Relaxed structures from a DFT study of these cases:
- the Mn-O pair (Mn on Rh's site and interstitial O) in Rh (Fm-3m); 108-site supercell
- Mn on Rh's site in Rh (Fm-3m); 108-site supercell
- interstitial O in Rh (Fm-3m); 108-site supercell

They can include metastable forms, forms that only their symmetry keeps from distorting, and reference structures, such as a clean host or a free molecule. Many lattices were held, and may come from another functional. Learned potentials proposed many of the starting structures, and made any amorphous part.

A supercell with Mn in place of Rh and interstitial O (1 Mn, 1 O and 107 Rh atoms, net moment 2.2 μB), relaxed in r2SCAN:
109
Lattice="0 -11.4155 0 -11.4155 0 0 0 0 -11.4155" pbc="T T T"
Rh -5.708 -9.515 -11.412
Rh -5.707 -5.705 -11.414
Rh -11.413 -3.805 -11.412
Rh -3.807 -3.806 -11.414
O -0.896 -8.617 -10.409
Rh -7.614 -9.514 -9.512
Rh -3.812 -9.522 -9.504
Rh -9.5 -7.611 -9.504
Rh -5.708 -7.613 -9.51
Rh -11.406 -5.701 -9.504
Rh -7.598 -5.696 -9.511
Rh -3.842 -5.671 -9.505
Rh -9.507 -3.8 -9.51
Rh -5.718 -3.795 -9.508
Rh -1.899 -3.805 -9.51
Rh -11.414 -1.899 -9.512
Rh -7.596 -1.917 -9.51
Rh -3.817 -1.915 -9.511
Rh -9.484 -0.029 -9.507
Rh -5.713 -0.006 -9.51
Rh -1.902 -0.013 -9.504
Mn -11.264 -9.664 -9.362
Rh -2.038 -7.475 -9.359
Rh -9.484 -9.519 -7.581
Rh -5.713 -9.515 -7.604
Rh -1.902 -9.522 -7.598
Rh -11.406 -7.611 -7.598
Rh -7.609 -7.61 -7.607
Rh -3.844 -7.605 -7.568
Rh -9.511 -5.707 -7.609
Rh -5.716 -5.702 -7.603
Rh -1.908 -5.669 -7.568
Rh -11.413 -3.8 -7.604
Rh -7.608 -3.805 -7.603
Rh -3.811 -3.797 -7.603
Rh -9.509 -1.908 -7.606
Rh -5.708 -1.905 -7.603
Rh -1.903 -1.904 -7.607
Rh -11.409 -0.029 -7.581
Rh -7.605 -0.004 -7.606
Rh -3.806 -0.002 -7.609
Rh -11.414 -9.514 -5.712
Rh -7.596 -9.516 -5.693
Rh -3.817 -9.515 -5.696
Rh -9.51 -7.61 -5.706
Rh -5.714 -7.606 -5.699
Rh -1.903 -7.61 -5.707
Rh -11.413 -5.696 -5.696
Rh -7.609 -5.708 -5.706
Rh -3.808 -5.705 -5.694
Rh -9.505 -3.805 -5.706
Rh -5.709 -3.804 -5.704
Rh -1.907 -3.799 -5.699
Rh -11.413 -1.917 -5.693
Rh -7.61 -1.903 -5.708
Rh -3.805 -1.904 -5.706
Rh -9.509 -0.004 -5.702
Rh -5.708 -0.008 -5.706
Rh -1.903 -0.003 -5.706
Rh -9.507 -9.515 -3.81
Rh -5.718 -9.517 -3.816
Rh -1.899 -9.515 -3.805
Rh -11.413 -7.613 -3.805
Rh -7.601 -7.606 -3.811
Rh -3.807 -7.612 -3.804
Rh -9.506 -5.702 -3.813
Rh -5.707 -5.705 -3.804
Rh -1.901 -5.705 -3.804
Rh -11.411 -3.795 -3.816
Rh -7.606 -3.804 -3.806
Rh -3.808 -3.806 -3.804
Rh -9.505 -1.905 -3.805
Rh -5.709 -1.907 -3.806
Rh -1.907 -1.912 -3.811
Rh -11.413 -0.006 -3.81
Rh -7.608 -0.008 -3.805
Rh -3.811 -0.007 -3.813
Rh -11.406 -9.522 -1.91
Rh -7.598 -9.515 -1.915
Rh -3.842 -9.521 -1.939
Rh -9.471 -7.605 -1.941
Rh -5.707 -7.612 -1.905
Rh -1.906 -7.606 -1.91
Rh -11.408 -5.671 -1.939
Rh -7.597 -5.705 -1.906
Rh -3.805 -5.708 -1.902
Rh -9.506 -3.797 -1.908
Rh -5.707 -3.806 -1.905
Rh -1.901 -3.806 -1.905
Rh -11.413 -1.915 -1.915
Rh -7.609 -1.904 -1.902
Rh -3.808 -1.916 -1.906
Rh -9.511 -0.002 -1.903
Rh -5.716 -0.007 -1.908
Rh -1.908 -0.042 -1.941
Rh -2.038 -9.667 -0.136
Rh -11.261 -7.475 -0.136
Rh -9.5 -9.522 0.001
Rh -7.61 -7.61 0
Rh -3.812 -7.606 -0.004
Rh -9.471 -5.669 -0.006
Rh -1.906 -5.701 -0.004
Rh -7.601 -3.799 -0.005
Rh -9.51 -1.904 -0.001
Rh -5.714 -1.912 -0.005
Rh -1.903 -1.903 0
Rh -11.406 -0.013 0.001
Rh -7.609 -0.003 -0.001
Rh -3.844 -0.042 -0.006

A supercell with Mn in place of Rh and interstitial O (1 Mn, 1 O and 107 Rh atoms, net moment 2.1 μB), relaxed in r2SCAN:
109
Lattice="0 -11.4155 0 -11.4155 0 0 0 0 -11.4155" pbc="T T T"
Rh -9.501 -9.519 -11.408
Rh -5.709 -9.513 -11.413
Rh -3.815 -7.604 -11.408
Rh -9.47 -5.666 -11.407
Rh -1.909 -5.697 -11.408
Rh 0 -3.804 -11.413
Rh -11.409 -0.012 -11.408
Rh -3.847 -0.043 -11.407
Rh -2.055 -9.661 -11.259
Rh -11.267 -7.458 -11.259
Mn -11.403 -9.525 -9.495
Rh -7.614 -9.514 -9.508
Rh -3.842 -9.52 -9.468
Rh -9.47 -7.6 -9.469
Rh -5.712 -7.61 -9.507
Rh -1.905 -7.607 -9.503
Rh -11.409 -5.671 -9.468
Rh -7.592 -5.694 -9.506
Rh -3.813 -5.7 -9.51
Rh -9.507 -3.794 -9.507
Rh -5.708 -3.805 -9.509
Rh -1.903 -3.801 -9.507
Rh -7.602 -1.911 -9.508
Rh -3.819 -1.921 -9.506
Rh 0.001 -1.899 -9.508
Rh -9.511 -0.001 -9.512
Rh -5.719 -0.006 -9.507
Rh -1.913 -0.043 -9.469
Rh -9.51 -9.513 -7.611
Rh -5.718 -9.516 -7.602
Rh -1.9 -9.515 -7.611
Rh -11.414 -7.613 -7.611
Rh -7.603 -7.607 -7.602
Rh -3.81 -7.61 -7.605
Rh -9.507 -5.702 -7.598
Rh -5.708 -5.704 -7.607
Rh -1.903 -5.703 -7.605
Rh -11.413 -3.795 -7.602
Rh -7.608 -3.803 -7.606
Rh -3.809 -3.804 -7.607
Rh -9.51 -1.902 -7.609
Rh -5.71 -1.905 -7.606
Rh -1.906 -1.91 -7.602
Rh -7.611 -0.003 -7.609
Rh -3.811 -0.006 -7.598
Rh 0.001 -0.003 -7.611
Rh -7.594 -9.517 -5.71
Rh -3.817 -9.515 -5.706
Rh 0.001 -9.514 -5.716
Rh -9.507 -7.61 -5.713
Rh -5.717 -7.605 -5.716
Rh -1.904 -7.609 -5.71
Rh -11.414 -5.696 -5.706
Rh -7.611 -5.706 -5.709
Rh -3.81 -5.703 -5.719
Rh -9.507 -3.804 -5.708
Rh -5.709 -3.803 -5.707
Rh -1.908 -3.796 -5.716
Rh -11.412 -1.919 -5.71
Rh -7.61 -1.903 -5.711
Rh -3.807 -1.902 -5.709
Rh -9.507 -0.006 -5.721
Rh -5.709 -0.006 -5.708
Rh -1.903 -0.006 -5.713
Rh -9.47 -9.521 -3.85
Rh -5.713 -9.514 -3.811
Rh -1.907 -9.52 -3.819
Rh -11.408 -7.605 -3.819
Rh -7.606 -7.607 -3.811
Rh -3.849 -7.601 -3.847
Rh -9.51 -5.706 -3.807
Rh -5.719 -5.701 -3.811
Rh -1.912 -5.664 -3.847
Rh -11.414 -3.8 -3.811
Rh -7.609 -3.804 -3.809
Rh -3.812 -3.794 -3.811
Rh -9.504 -1.914 -3.811
Rh -5.709 -1.904 -3.809
Rh -1.905 -1.907 -3.811
Rh -11.407 -0.043 -3.85
Rh -7.599 -0.009 -3.811
Rh -3.807 -0.003 -3.807
Rh -11.259 -9.669 -2.054
Rh -2.056 -7.457 -2.055
Rh -7.603 -9.514 -1.91
Rh -3.823 -9.519 -1.917
Rh -9.502 -7.604 -1.907
Rh -5.708 -7.609 -1.903
Rh -11.41 -5.69 -1.917
Rh -7.607 -5.704 -1.902
Rh -3.849 -5.664 -1.909
Rh -9.506 -3.803 -1.904
Rh -5.717 -3.796 -1.907
Rh -1.904 -3.805 -1.903
Rh -7.602 -1.911 -1.904
Rh -3.809 -1.906 -1.902
Rh 0.001 -1.91 -1.91
Rh -9.468 -0.044 -1.907
Rh -5.71 -0.007 -1.904
Rh -1.909 -0.011 -1.907
O -0.949 -8.564 -0.954
Rh -7.611 -7.608 0.001
Rh -5.711 -5.702 0
Rh -7.601 -3.797 0.001
Rh -3.811 -3.801 0
Rh -9.507 -1.906 0.001
Rh -5.716 -1.912 0.001
Rh -1.905 -1.902 0.001
Rh -7.607 -0.006 0.001

A supercell with Mn in place of Rh and interstitial O (1 Mn, 1 O and 107 Rh atoms, net moment 1.9 μB), relaxed in r2SCAN:
109
Lattice="0 -11.4155 0 -11.4155 0 0 0 0 -11.4155" pbc="T T T"
O -2.836 -0.933 -10.468
Rh -9.517 -11.41 -9.513
Rh -5.72 -11.407 -9.507
Mn -11.369 -9.466 -9.511
Rh -7.623 -9.508 -9.511
Rh -3.801 -9.502 -9.505
Rh -9.516 -7.613 -9.509
Rh -5.715 -7.608 -9.513
Rh -1.897 -7.615 -9.513
Rh -11.41 -5.721 -9.511
Rh -7.618 -5.716 -9.51
Rh -3.811 -5.703 -9.513
Rh -9.51 -3.812 -9.513
Rh -5.75 -3.847 -9.508
Rh -1.894 -3.817 -9.507
Rh -11.405 -1.899 -9.505
Rh -7.605 -1.909 -9.513
Rh -3.947 -2.045 -9.365
Rh -1.73 -11.243 -9.347
Rh -11.366 -11.408 -7.559
Rh -3.813 -11.409 -7.594
Rh -9.508 -9.51 -7.604
Rh -5.709 -9.511 -7.611
Rh -1.895 -9.463 -7.559
Rh -11.412 -7.605 -7.604
Rh -7.613 -7.611 -7.607
Rh -3.805 -7.606 -7.605
Rh -9.514 -5.711 -7.607
Rh -5.714 -5.717 -7.605
Rh -1.902 -5.712 -7.606
Rh -11.413 -3.807 -7.611
Rh -7.62 -3.811 -7.605
Rh -3.814 -3.845 -7.57
Rh -9.509 -1.903 -7.605
Rh -5.747 -1.911 -7.57
Rh -1.896 -1.911 -7.594
Rh -7.615 0 -7.606
Rh -9.499 -11.413 -5.696
Rh -11.409 -9.506 -5.698
Rh -7.604 -9.509 -5.701
Rh -3.812 -9.506 -5.699
Rh -9.511 -7.609 -5.707
Rh -5.711 -7.606 -5.708
Rh -1.9 -7.597 -5.696
Rh -11.411 -5.701 -5.701
Rh -7.614 -5.711 -5.71
Rh -3.807 -5.715 -5.702
Rh -9.509 -3.809 -5.708
Rh -5.714 -3.811 -5.697
Rh -1.903 -3.81 -5.704
Rh -11.409 -1.909 -5.699
Rh -7.618 -1.904 -5.702
Rh -3.805 -1.903 -5.708
Rh -5.713 -0.001 -5.704
Rh -1.902 0 -5.707
Rh -11.409 -11.414 -3.809
Rh -9.511 -9.509 -3.805
Rh -5.715 -9.506 -3.819
Rh -1.901 -9.507 -3.809
Rh -11.411 -7.609 -3.805
Rh -7.611 -7.605 -3.808
Rh -3.81 -7.597 -3.814
Rh -9.508 -5.708 -3.808
Rh -5.711 -5.706 -3.807
Rh -1.902 -5.715 -3.814
Rh -11.408 -3.813 -3.819
Rh -7.609 -3.809 -3.807
Rh -3.807 -3.81 -3.809
Rh -9.5 -1.908 -3.814
Rh -5.713 -1.905 -3.809
Rh -1.903 -1.903 -3.807
Rh -7.617 0 -3.814
Rh -3.806 0 -3.807
Rh -3.82 -9.469 -1.952
Rh -11.372 -1.917 -1.952
Rh -5.749 -11.409 -1.947
Rh -1.896 -11.409 -1.914
Rh -11.414 -9.511 -1.898
Rh -7.613 -9.507 -1.916
Rh -9.512 -7.609 -1.905
Rh -5.714 -7.596 -1.909
Rh -1.903 -7.607 -1.907
Rh -11.409 -5.711 -1.916
Rh -7.613 -5.71 -1.905
Rh -3.804 -5.711 -1.906
Rh -9.499 -3.811 -1.909
Rh -5.709 -3.806 -1.905
Rh -1.896 -3.846 -1.947
Rh -7.614 -1.901 -1.906
Rh -3.81 -1.907 -1.914
Rh -9.51 0 -1.907
Rh -3.956 -11.26 -0.154
Rh -1.747 -2.054 -0.154
Rh -11.402 -11.405 -0.003
Rh -9.51 -9.51 -0.004
Rh -5.753 -9.469 -0.005
Rh -1.892 -9.499 -0.003
Rh -11.413 -7.608 -0.004
Rh -7.622 -7.602 -0.003
Rh -3.806 -7.61 -0.001
Rh -9.505 -5.719 -0.003
Rh -5.713 -5.711 -0.002
Rh -1.903 -5.71 0
Rh -11.372 -3.85 -0.005
Rh -7.613 -3.811 -0.002
Rh -3.812 -3.816 -0.007
Rh -9.513 -1.903 -0.001
Rh -5.718 -1.909 -0.007
Rh -7.613 0 0
